r2SCAN+rVV10 predicts that the (0 1 0) surface of orthorhombic Ni₂Ti₄P₃ (Amm2) (10.7 Å thin film) has a surface formation energy of 2.5 J m⁻².
HSE06 predicts that a neutral H interstitial defect (Hᵢ) in monoclinic AlTi₂BaO₆ (Cm) (cell size N_atoms = 30) (remark: doubtful: the run may have ended in a false, metastable or unconverged electronic or spin state) has a calculated energy gap between occupied and unoccupied states of 0.000 eV and a largest local magnetic moment (spin contribution) of 0.656 Bohr magnetons.
PET-MAD-S 1.6 (machine-learned potential) predicts that a Se atom occupying a P lattice site (Se_P) (site 2 of 2) in orthorhombic La₄P₃F (Cmmm) (on 1 of 12 sublattice sites) has a substitution energy of -0.8 eV.
PBEsol predicts that orthorhombic In₃PtLaMg (Pmma) has an enthalpy of formation of -0.6 eV per atom.
PBEsol predicts that a Pb atom occupying a Ge lattice site (Pb_Ge) in monoclinic CdCu₂GeSe₂Te₂ (C2) (on 1 of 4 sublattice sites) has a substitution energy of 0.4 eV.
SevenNet-l3i5 (machine-learned potential) predicts that the (1 0 0) surface of tetragonal LaBa₃O₄ (I4/mmm) (5.4 Å thin film) has a surface formation energy of 0.0 J m⁻².
PBEsol gives neutral interstitial Cu (Cuᵢ) in tetragonal Cu₄Au₂Pt (I4/mmm) (28-atom cell, chemical potentials of the pure elements) an E_f of -0.6 eV.
r2SCAN+D3(BJ) predicts that a Cl atom occupying a Se lattice site (Cl_Se) (site 4 of 7) in trigonal ordered HfSe₁.₇₅Te₀.₂₅ (P3m1) (on 1 of 21 sublattice sites) has a unit-cell parameter a of 3.754 Å, a unit-cell edge length c of 25.16 Å, a ⟨d⟩ from the doped site to its 3 NNs of 2.704 Å and a relative change in mean atomic volume of -0.573 %.
HSE06 gives a neutral Hf-site vacancy (V_Hf) (next to 6 C) in trigonal Zr₃Hf₃C₄N₂ (P3̄m1) (cell size N_atoms = 36) a DOS within ~0.4 eV of E_F of 0.096 states/eV per atom.
r²SCAN gives Cu3BiS4 (P-43m) a unit-cell parameter a of 5.451 Å, a theoretical density of 5.413 g/cm³, an avg. NN distance r_NN of 2.330 Å and an average nearest-neighbor distance around Bi (CN = 4) of 2.597 Å.
PBEsol predicts that the (1 0 1) surface of tetragonal Pd₅Sc₄Y (P4/mmm) (6.5 Å thin film) has a work function of 3.7 eV.
HSE06 gives tetragonal Al₃ScAs₄S₁₆ (I4̄) (remark: doubtful: the cell and its end members may not have kept one structure) a formation energy referenced to the I4̄ phases of ScAsS₄ and AlAsS₄ of 3.100 meV atom⁻¹.
BEEF-vdW predicts that Y2Si3Ge3 (C2/m) has a calculated E_g of 0.0 eV.
optB88-vdW predicts that a Cu atom occupying an Ag lattice site (Cu_Ag) (next to 9 Ag and 5 Sc) in tetragonal Ag₃Sc₂ (I4/mmm) (on 1 of 15 sublattice sites) (remark: doubtful: it includes the strain energy of another functional's geometry) has a substitution energy of 0.2 eV.
PBEsol gives the (112̄0) surface of trigonal Be₂CaP₂ (P3̄m1) (9.3 Å thin film) a surface formation energy of 0.9 J m⁻².
r²SCAN gives Ni substituting for Cr (next to 8 Cr) in V3Cr5 (Im-3m) (1 in 20) a unit-cell parameter a of 5.752 Å, a ⟨d⟩ from the doped site to its 8 NNs of 2.520 Å and a relative change in mean atomic volume of -0.176 %.